DFT results

DFT (r2SCAN) run on Ti2Ni3Zn (#194), (10-13) facet finished: surface energy = 2.0 J/m2
r2SCAN+rVV10 run on ZrPdSn (F-43m) finished: density = 8.26 g/cm³, energy above competing phases = -143 meV/atom, cohesive energy = 5.50 eV/atom [lab value: density 8.32 g/cm³ (AgAsMg type, powder, X-ray density)]
DFT (r2SCAN) run on BeZnGe2As4 (#82) finished: density = 5.10 g/cm³, energy above competing phases = 9 meV/atom, cohesive energy = 3.29 eV/atom
DFT (r2SCAN) run on VRh3 (#221), (221) facet finished: work function = 4.6 eV
DFT (r2SCAN) run on AuZr7O16 (#1) finished: bulk modulus = 197 GPa
DFT (r2SCAN) run on AgZn3GaSe5 (P1) finished: volume = 24 Å³/atom
DFT (r2SCAN) run on Cs3ScSe3 (P21/c) finished: bulk modulus = 15 GPa
r2SCAN+rVV10 run on Ga4GeSb2Se (I-4) finished: formation energy = -0.3 eV/atom